Computed values

Crystal & Space group & Theory & C44 [GPa] & C55 [GPa] & C66 [GPa] & C14 [GPa] & C15 [GPa] & C16 [GPa] \\
\hline
triclinic C14H28Co3N6O20P4 & P-1 & r²SCAN+rVV10 & 9.3 & 11.7 & 16.1 & 0.7 & 7.8 & -0.7 \\